α-PbO2-type TiO2 with 2 Sc for Ti and 2 F for O in 8 formula units, lowest arrangement found, stress-free
functional: r2SCAN+rVV10
remark: this method missed its lab check; these methods wrongly put other TiO2 phases below rutile; the α-PbO2-type cell's phonons weren't tested
E − E_rutile: -32.5 meV per formula unit